Calculations on the reaction O-H* + MoO2Cl2 → O-MoO2Cl* + HCl at a full inhibitor layer of 3-hexyne (bound by hexyne + H* → C6H11*; 2.5 per nm²), less one molecule per cell, on amorphous HfO2 with 6.7 OH per nm² (1.19 nm² cell) with HSE06-D3(BJ)//r2SCAN+rVV10 (remark: not checked against measurements; from a constrained structure, not a true saddle; one patch of a glass that a learned potential made) yield a transition-state energy (relative to the separated reactants) of -1.21 eV and a shift of the transition-state energy by the inhibitor (inhibited less uninhibited surface, each at its best site) of -0.06 eV.